Computed values

Pca2_1 ZrO2(001) ferroelectric capacitor with RhAl(110) top and bottom electrodes in short circuit, 8 cation planes thick, CsCl-type RhAl strained to fit the film, abrupt single-domain model, polarization counted from cubic fluorite / PBEsol on r2SCAN+rVV10 geometries (remark: the same calculation in HSE06 missed its lab check) / electron injection barrier at the electrode to which the polarization points 1.78 eV
MFM capacitor at V = 0 (film: Pca21 Hf0.5Zr0.5O2 (111), both electrodes: Ru (0001)), 6 cation planes thick, ordered alloy, hcp Ru strained to fit the film, abrupt single-domain model, polarization counted from cubic fluorite, with In in place of all the outermost cations and 1/2 O removed for each outermost cation at its top interface, polarized toward the top interface / RPBE on r2SCAN+rVV10 geometries (remark: the same calculation in HSE06 missed its lab check) / E_C − E_F at the interface that the polarisation points away from 1.69 eV / electron injection barrier at the electrode to which the polarization points 2.66 eV / hole Schottky barrier height with polarization pointing away from the interface 2.42 eV / hole SBH at the interface on the head side of the polarization vector 1.45 eV
Ir(111)/Pca2_1-Hf0.5Zr0.5O2(111)/Ir(111) junction in short circuit, 6 cation planes thick, ordered alloy, fcc Ir strained to fit the film, abrupt single-domain model, polarization counted from cubic fluorite, with 1/2 O removed and 1/2 N added for each outermost cation at its top interface, polarized away from the top interface / PBEsol on r2SCAN+rVV10 geometries (remark: the same calculation in HSE06 missed its lab check) / E_C − E_F at the interface that the polarisation points away from 1.71 eV / electron injection barrier at the electrode to which the polarization points 1.97 eV / hole Schottky barrier height with polarization pointing away from the interface 2.31 eV / hole SBH at the interface on the head side of the polarization vector 2.05 eV
a shorted capacitor of polar (Pca21) HfO2 (001) between Mo(110) electrodes, 10 cation planes thick, bcc Mo strained to fit the film, abrupt single-domain model, polarization counted from cubic fluorite / LDA on r2SCAN+rVV10 geometries (remark: the same calculation in HSE06 missed its lab check) / E_C − E_F at the interface that the polarisation points away from 1.57 eV / electron injection barrier at the electrode to which the polarization points 1.99 eV / hole Schottky barrier height with polarization pointing away from the interface 2.73 eV / hole SBH at the interface on the head side of the polarization vector 2.31 eV
MFM capacitor at V = 0 (film: Pca21 Hf0.5Zr0.5O2 (001), both electrodes: Ni (110)), 8 cation planes thick, ordered alloy, fcc Ni strained to fit the film, abrupt single-domain model, polarization counted from cubic fluorite / PBEsol with a finer k-mesh on r2SCAN+rVV10 geometries (remark: the same calculation in HSE06 missed its lab check) / electron injection barrier at the electrode to which the polarization points 2.41 eV / hole SBH at the interface on the head side of the polarization vector 1.64 eV
wurtzite-phase GaN(0001) capacitor with VO2-terminated SrVO3(001) top and bottom electrodes shorted together, 8 cation planes thick, cubic perovskite SrVO3 strained to fit the film, abrupt single-domain model / HSE06 band edges on the r2SCAN+rVV10 line-up (remark: this method missed its lab check; an electrode reconstructed; sensitive to spin; a band edge is near the Fermi level in r2SCAN+rVV10, so carriers may spill into the film; in GaN, electron barriers came out too high and hole barriers too low) / E_C − E_F at the interface that the polarisation points away from 1.84 eV / electron injection barrier at the electrode to which the polarization points 0.26 eV / hole Schottky barrier height with polarization pointing away from the interface 1.43 eV / hole SBH at the interface on the head side of the polarization vector 3.01 eV
short-circuited Cr(001)/BaTiO3(001)/Cr(001) capacitor with a tetragonal P4mm film, 16 cation planes thick, ending in TiO2 below and BaO above, bcc Cr strained to fit the film, abrupt single-domain model, polarized away from the top interface, reached by spontaneous reversal from the opposite polarity / PBEsol with a finer k-mesh on r2SCAN+rVV10 geometries (remark: the same calculation in HSE06 missed its lab check; carriers spilled into the film in r2SCAN+rVV10, so barriers and fields reflect a pinned band edge, not the interface; electrons in the film probably pin an interface's barrier) / E_C − E_F at the interface that the polarisation points away from -0.51 eV / electron injection barrier at the electrode to which the polarization points 0.10 eV / hole Schottky barrier height with polarization pointing away from the interface 2.35 eV / hole SBH at the interface on the head side of the polarization vector 1.74 eV
short-circuited TiN(111)/Pca2_1-Hf0.5Zr0.5O2(001)/TiN(111) heterostructure with each electrode terminated by its Ti plane, 8 cation planes thick, ordered alloy, rock-salt TiN strained to fit the film, abrupt single-domain model, polarization counted from cubic fluorite, with 1/2 O removed and 1/2 F added for each outermost cation at its top interface, polarized away from the top interface / RPBE on r2SCAN+rVV10 geometries (remark: the same calculation in HSE06 missed its lab check; the film became distorted at an interface) / E_C − E_F at the interface that the polarisation points away from 0.82 eV / electron injection barrier at the electrode to which the polarization points 0.34 eV / hole Schottky barrier height with polarization pointing away from the interface 3.31 eV / hole SBH at the interface on the head side of the polarization vector 3.78 eV
a shorted capacitor of tetragonal (P4mm) KNbO3 (001) between Rh-ended RhAl(001) electrodes, 16 cation planes thick, ending in NbO2 below and KO above, CsCl-type RhAl strained to fit the film, abrupt single-domain model, polarized toward the top interface / HSE06 band edges on the r2SCAN+rVV10 line-up (remark: this method missed its lab check; the electrode is strained by up to 5.6%; sensitive to the k-mesh; carriers spilled into the film in r2SCAN+rVV10, so barriers and fields reflect a pinned band edge, not the interface) / E_C − E_F at the interface that the polarisation points away from 0.21 eV / electron injection barrier at the electrode to which the polarization points -0.01 eV / hole Schottky barrier height with polarization pointing away from the interface 2.71 eV / hole SBH at the interface on the head side of the polarization vector 2.92 eV
short-circuited TiC(111)/Pca2_1-Hf0.5Zr0.5O2(001)/TiC(111) heterostructure with each electrode terminated by its Ti plane, 8 cation planes thick, ordered alloy, rock-salt TiC strained to fit the film, abrupt single-domain model, polarization counted from cubic fluorite / spin-polarized r2SCAN+rVV10 on geometries relaxed without spin (remark: the same calculation in HSE06 missed its lab check; the film became distorted at an interface) / E_C − E_F at the interface that the polarisation points away from 0.81 eV / electron injection barrier at the electrode to which the polarization points 0.36 eV
w-Al0.67Sc0.33N(0001) capacitor (Pt(111) electrodes, shorted, V = 0), 8 cation planes thick, ordered alloy with zigzag chains of the rarer cation, fcc Pt strained to fit the film, single domain, with 1/3 F added for each outermost cation at its top interface, polarized away from the top interface / PBEsol on r2SCAN+rVV10 geometries (remark: the same calculation in HSE06 missed its lab check; an interface reacted) / E_C − E_F at the interface that the polarisation points away from 1.75 eV / electron injection barrier at the electrode to which the polarization points 1.86 eV / hole Schottky barrier height with polarization pointing away from the interface 1.11 eV / hole SBH at the interface on the head side of the polarization vector 1.00 eV
a shorted capacitor of wurtzite Al0.67Sc0.33N (0001) between Ti-ended TiN(111) electrodes, 8 cation planes thick, ordered alloy with zigzag chains of the rarer cation, rock-salt TiN strained to fit the film, abrupt single-domain model, with 1 N removed and 1 O added for each outermost cation at its top interface, polarized toward the top interface / PBEsol on r2SCAN+rVV10 geometries (remark: the same calculation in HSE06 missed its lab check; the electrode is strained by up to 5.6%; a band edge is near the Fermi level in r2SCAN+rVV10, so carriers may spill into the film) / E_C − E_F at the interface that the polarisation points away from 0.33 eV / electron injection barrier at the electrode to which the polarization points -0.06 eV / hole Schottky barrier height with polarization pointing away from the interface 2.30 eV / hole SBH at the interface on the head side of the polarization vector 2.69 eV
a shorted capacitor of tetragonal (P4mm) PbTiO3 (001) between Cu(001) electrodes, 17 cation planes thick, ending in TiO2, fcc Cu strained to fit the film, abrupt single-domain model / spin-polarized r2SCAN+rVV10 on geometries relaxed without spin (remark: the same calculation in HSE06 missed its lab check; the electrode is strained by up to 8.7%; carriers spilled into the film in r2SCAN+rVV10, so barriers and fields reflect a pinned band edge, not the interface) / E_C − E_F at the interface that the polarisation points away from 0.55 eV / electron injection barrier at the electrode to which the polarization points -0.45 eV / hole Schottky barrier height with polarization pointing away from the interface 1.41 eV / hole SBH at the interface on the head side of the polarization vector 2.41 eV
short-circuited CoSi2/o-Hf0.5Zr0.5O2/CoSi2 heterostructure (polar Pca2_1 phase, Si-terminated electrodes, all layers (001)-oriented), 8 cation planes thick, ordered alloy, fluorite-type CoSi2 strained to fit the film, abrupt single-domain model, polarization counted from cubic fluorite, with 1/2 O removed and 1/2 F added for each outermost cation at its top interface, polarized toward the top interface / PBEsol with a finer k-mesh on r2SCAN+rVV10 geometries (remark: the same calculation in HSE06 missed its lab check; the electrode is strained by up to 5.1%) / E_C − E_F at the interface that the polarisation points away from 1.34 eV / electron injection barrier at the electrode to which the polarization points 1.63 eV / hole Schottky barrier height with polarization pointing away from the interface 2.68 eV / hole SBH at the interface on the head side of the polarization vector 2.40 eV
a shorted capacitor of polar (Pca21) Hf0.5Zr0.5O2 (001) between RuAl(110) electrodes, 8 cation planes thick, ordered alloy, CsCl-type RuAl strained to fit the film, abrupt single-domain model, polarization counted from cubic fluorite, with 1/2 O removed for each outermost cation at its top interface, polarized away from the top interface / RPBE on r2SCAN+rVV10 geometries (remark: the same calculation in HSE06 missed its lab check) / E_C − E_F at the interface that the polarisation points away from 1.24 eV / electron injection barrier at the electrode to which the polarization points 1.61 eV / hole Schottky barrier height with polarization pointing away from the interface 2.93 eV / hole SBH at the interface on the head side of the polarization vector 2.56 eV
Cr(111)/Pca2_1-HfO2(111)/Cr(111) junction in short circuit, 6 cation planes thick, bcc Cr strained to fit the film, abrupt single-domain model, polarization counted from cubic fluorite / RPBE on r2SCAN+rVV10 geometries (remark: the same calculation in HSE06 missed its lab check; the electrode is strained by up to 5.6%; sensitive to spin) / E_C − E_F at the interface that the polarisation points away from 1.27 eV / electron injection barrier at the electrode to which the polarization points 1.70 eV / hole Schottky barrier height with polarization pointing away from the interface 3.32 eV / hole SBH at the interface on the head side of the polarization vector 2.89 eV